According to HSE06 on r2SCAN geometries, an O atom (bonded to 3 In and 1 Zn; 3.17 Å from the defect) at an O vacancy (charge 0; the missing O was bonded to 1 In, 1 Ga and 1 Zn; nearest metals In at 1.6 Å, Ga at 1.7 Å, Zn at 2.2 Å, Zn at 3.0 Å and Ga at 3.6 Å) in amorphous InGaZnO4 (remark: such values missed their lab check; a learned potential made the glass) has a nuclear quadrupole coupling constant C_Q of ¹⁷O of -2.83 MHz.